Simulation summary

Crystal & System & Functional & Remark & Infrared intensity (per cell, field normal to the surface) [km/mol] \\
\hline
amorphous SiO$_2$ slab bearing 4.1 OH per square nanometer of surface & band of the Si-O stretch of O bonded to Hf and Si (mixed with the Si-O stretch of OH bonded to Si; the higher in wavenumber of 2 such; one mode per cell) at the reacting site after the step O-H* + O-Hf(C5H5)(NMe2)2* → (O)2Hf(C5H5)(NMe2)* + HNMe2 (earlier: HfCp(NMe2)3 binds at O-H and loses NMe2 as HNMe2), 1.5 nm² surface cell & r2SCAN+rVV10 & not checked against measurements; one small patch, and a learned potential made the glass; the product may have lower forms & 440 \\